Q: What does rev-vdW-DF2 give for monoclinic Al3GaTe2Se2 (space group No. 8)?
A: The V/N is 28.0 Å³/atom.

Task: estimate the DFT-PBEsol result for monoclinic HfZn3Al2Ga (space group No. 12).
Answer: bulk elastic modulus 89 GPa

Task: estimate the AM05 result for Ag4Te11SI4 (space group P1) (far pair) (remark: doubtful: it includes the strain energy of another functional's geometry).
Answer: pair interaction energy (negative = attractive) -0.047 eV

Q: What does HSE12s give for SrCaHgAs2 (space group Cmc21)?
A: The calculated band gap is 0.80 eV.

Task: estimate the DFT (LDA) result for Sn on the Bi site (site 2 of 2) in rhombohedral CaBi2ZrO6 (space group No. 146) (1/8 substitution) (remark: doubtful: it includes the strain energy of another functional's geometry).
Answer: substitutional energy 0.34 eV

Q: What does DFT-PBEsol give for orthorhombic Y2Al(001) (space group No. 62) (18.7 Å thick)?
A: The DOS within ~0.2 eV of EF is 1.029 states/eV per atom.

Task: estimate the DFT-PBEsol result for LaTa2Fe3 (space group P4/mmm) (remark: without LO-TO splitting).
Answer: highest phonon wavenumber at q = 0 (without LO–TO splitting) 269 1/cm

Q: What does DFT-HSE06 give for trigonal CoPt2Ni3(11-20) (space group No. 156) (7.9 Å thick)?
A: The calculated band gap is 0.00 eV.